Calculated properties

Q: What does PBEsol+D3 give for an orthorhombic BaS₃(100) slab (space group Aea2) (10.3 Å slab)?
A: The surface energy per unit area is 0.48 J/m².

Q: What does DFT-PBEsol give for a tetragonal AgCu₃(110) slab (space group P4/mmm) (5.7 Å slab)?
A: The near-Fermi-level density of states (DOS, window half-width ≈ 0.2 eV) is 0.361 states/eV per atom.

Task: estimate the DFT-r2SCAN result for a neutral Zn-on-Pd antisite in Pd2AuZn3 (space group P4/mmm) (24-atom cell, from the pure elements).
Answer: formation energy 1.20 eV

Task: estimate the rev-vdW-DF2 result for the point defect Ba_Sr in orthorhombic SrMg₂Pd (space group Cmcm) (1 out of 8).
Answer: near-Fermi-level density of states (DOS, window half-width ≈ 0.4 eV) 0.536 states/eV per atom